First-principles data

RPBE gives a neutral vacancy on the Ir sublattice in tetragonal GeIrPd (space group No. 129) (24-atom cell) (remark: doubtful: the average over energy may be far from the value at the Fermi level itself, and can even change the other way) a density of electronic states g(E) within roughly 0.4 eV on either side of the Fermi level of 0.609 states/eV per atom.
PBEsol predicts that a neutral Al-on-Ni antisite defect in cubic AlNi$_{2}$Ti (space group No. 225) (32-atom cell) has a density of electronic states g(E) within roughly 0.4 eV on either side of the Fermi level of 0.718 states/eV per atom.
r2SCAN predicts that a neutral Hf vacancy (next to 2 C and 4 N) in Hf2CN (space group P4/mmm) (32-atom cell) has a density of electronic states g(E) within roughly 0.4 eV on either side of the Fermi level of 0.166 states/eV per atom.
r2SCAN predicts that Ge replacing Ga in rhombohedral ordered In$_{0.5}$Ga$_{0.5}$Te (space group No. 166) (1 in 7) has a density of electronic states g(E) within roughly 0.4 eV on either side of the Fermi level of 0.399 states/eV per atom.
LDA predicts that a neutral vacancy on the Te sublattice in trigonal ordered ZrS$_{1.5}$Te$_{0.5}$ (space group No. 156) (24-atom cell) (remark: doubtful) has a density of electronic states g(E) within roughly 0.4 eV on either side of the Fermi level of 0.381 states/eV per atom.
LDA gives trigonal Ag$_{3}$In$_{3}$Sn$_{2}$ (space group No. 156) a density of electronic states g(E) within roughly 0.4 eV on either side of the Fermi level of 0.397 states/eV per atom.
r2SCAN predicts that La substituting for Ba in Ba2NbRuO6 (space group Fm-3m) (1 in 8) (remark: doubtful) has a density of electronic states g(E) within roughly 0.4 eV on either side of the Fermi level of 0.250 states/eV per atom and a spin polarization near E$_{F}$ of -82.85 %.
WC gives B11 AgZr (space group No. 129) a density of electronic states g(E) within roughly 0.4 eV on either side of the Fermi level of 0.565 states/eV per atom.
RPBE gives rhombohedral CNTi$_{2}$ (space group No. 166) a density of electronic states g(E) within roughly 0.4 eV on either side of the Fermi level of 0.336 states/eV per atom.
r2SCAN gives a neutral C-on-N antisite in TaTiCN (space group P4/mmm) (32-atom cell) a density of electronic states g(E) within roughly 0.4 eV on either side of the Fermi level of 0.329 states/eV per atom.
AM05 predicts that Se replacing P (next to 3 Mn and 6 Ni) in hexagonal MnNiP (space group No. 189) (11.1% Se) has a density of electronic states g(E) within roughly 0.4 eV on either side of the Fermi level of 0.684 states/eV per atom, a spin polarization near E$_{F}$ of -43.36 %, a total spin magnetic moment of the cell of 19.81 μ_B and a largest local magnetic moment (spin contribution) of 2.268 μ_B.
PBEsol gives rhombohedral ordered In$_{0.5}$GaAl$_{0.5}$Se$_{3}$ (space group No. 146) (remark: doubtful) a density of electronic states g(E) within roughly 0.4 eV on either side of the Fermi level of 0.024 states/eV per atom.
PBE gives orthorhombic IrNiSi$_{2}$ (space group No. 25) a density of electronic states g(E) within roughly 0.4 eV on either side of the Fermi level of 0.313 states/eV per atom.
rev-vdW-DF2 predicts that monoclinic ordered Mo$_{0.25}$W$_{0.75}$Te$_{2}$ (space group No. 6) has a density of electronic states g(E) within roughly 0.4 eV on either side of the Fermi level of 0.296 states/eV per atom.
revTPSS predicts that a neutral Co-on-Si antisite defect (10-fold site) in rhombohedral CoNiSi$_{4}$ (space group No. 166) (24-atom cell) has a density of electronic states g(E) within roughly 0.4 eV on either side of the Fermi level of 0.341 states/eV per atom, a spin polarization near E$_{F}$ of -9.16 %, a total spin magnetic moment of the cell of 2.115 μ_B and a largest local magnetic moment (spin contribution) of 1.459 μ_B.
PBE predicts that a neutral Hf vacancy in HfZrCN (space group P3m1) (36-atom cell) has a density of electronic states g(E) within roughly 0.4 eV on either side of the Fermi level of 0.313 states/eV per atom.